Simulation summary

| Crystal | System | Theory | Remark | Impurity segregation energy with respect to a substitutional lattice site in bulk RuAl (negative if bound) [eV] |
|---|---|---|---|---|
| W substituting for Ru at the Σ5 (310)[001] symmetric tilt grain boundary in RuAl with the CsCl structure | solute at the Ru site with the most free volume, 1 atom per 0.84 nm² | DFT-r2SCAN | not checked against measurements | -1.18 |